With r2SCAN+rVV10, we obtain for the reaction O-SbCl2* + H → O-SbCl* + HCl (ligand's removal by a hydrogen atom; following O-H* + SbCl3 → O-SbCl2* + HCl; the grafted Sb is bonded to one O of the surface) on silanol-terminated SiO$_{2}$(101) in the α-cristobalite structure, α$_{OH}$ = 4.9 OH/nm² (single silanols only) (1.63 nm² cell) a QTAIM (Bader) charge of the reacting Sb atom at the transition state of 1.77 e, a QTAIM (Bader) charge of the reacting Cl atom at the transition state of -0.51 e and a QTAIM (Bader) charge of the reacting H atom at the transition state of -0.01 e.